{"formula": "bare NiSi(010), in the setting Pnma, whose b is the shortest axis", "case": "surface Ni atom (bonded to 4 Si, and to C and Co of the adsorbate; 0.1 Å above the adsorbate-free surface's top heavy atom) beside intact adsorbed CoCp(CO)2, coverage 0.89 per nm²", "xc": "r2SCAN ΔSCF on r2SCAN+rVV10 geometries", "remark": "its lab check passed, but had no case like this; the thin slab distorts; the surface is metastable, as it has a lower form; partly dissociated, with a bond stretched by over 18%", "core-level Ni 2p3/2 binding-energy shift (relative to the substrate's own line) [eV]": -0.69, "initial-state part of the Ni 2p3/2 shift (relative to the substrate's own line) [eV]": -0.71, "final-state (screening) part of the Ni 2p3/2 shift (relative to the substrate's own line) [eV]": 0.02}